Calculated properties

Crystal & Space group & Case & Method & Remark & Result \\
\hline
TlHBr2 & I4/mcm & - & PET-OMat-S (machine-learned potential) & - & bulk modulus 13 GPa \\
CuMnS$_{2}$ & P6$_{3}$/mmc & on the lattice of CuCoS2 & TASK & - & computed band gap 0.0 eV \\
Li2InScSSe3 & P1 & - & PBEsol & - & mean electron mass 0.77 electron masses \\
Fe$_{2}$P$_{2}$O$_{7}$ & P2$_{1}$/c & - & PBEsol+SOC & doubtful: the gap is so narrow that the bands may be crossed or inverted & computed band gap 0.0 eV \\
MoAu$_{5}$ & Cmmm & on the lattice of MoRh5 & PBEsol & - & longitudinal speed of sound in a polycrystal 5.177 km/s; transverse speed of sound in a polycrystal 1.761 km/s; elastic Debye temperature 248.9 K \\
Mg4Pd6SnPb & C2/m & - & PBEsol & - & density of states within about 0.4 eV of the Fermi level 0.368 states/eV per atom \\
Sr$_{2}$LiAuIn$_{4}$ & Amm2 & - & HSE06 & - & volume 26 Å³ per atom \\
ordered Ga$_{0.5}$Al$_{0.5}$N & P3m1 & P3m1 order with 25% unlike pairs & r2SCAN & - & energy of formation -1.2 eV per atom \\
Co$_{3}$GeSi & Cmcm & - & AM05 & - & density of states within about 0.2 eV of the Fermi level 0.637 states/eV per atom; spin polarisation near the Fermi level -14.56 %; largest spin moment on one atom 0.590 μB \\
C$_{4}$H$_{7}$BrINS$_{2}$ & Cc & - & PBEsol & - & energy of formation -0.2 eV per atom \\
Mn$_{2}$FeSi & F$\bar{4}$3m & - & PBEsol+DMFT & - & largest lasting moment of a d shell in the paramagnet 2.337 μB; largest instantaneous moment of a d shell 2.771 μB \\
LiMgPt$_{3}$Si & R3m & - & PET-OMAD-S (machine-learned potential) & - & volume 16 Å³ per atom \\